* La2Pt3CuGe4 (P-4m2): r²SCAN real part of the dielectric function at 633 nm -1.3, dielectric loss factor ε″ at 633 nm wavelength 11
* tetragonal Ca$_2$Ni$_3$PdSb$_4$ (P$\bar{4}$m2, tetragonal): r²SCAN real part of the dielectric function at 633 nm -3.7, dielectric loss factor ε″ at 633 nm wavelength 9.0
* orthorhombic BaCa$_2$Ag$_2$ (Cmc2$_1$, orthorhombic): r²SCAN real part of the dielectric function at 633 nm -9.0, dielectric loss factor ε″ at 633 nm wavelength 5.3
* hexagonal Hf$_6$NbSn$_2$ (P$\bar{6}$2m, hexagonal): r²SCAN real part of the dielectric function at 633 nm 0.57, dielectric loss factor ε″ at 633 nm wavelength 24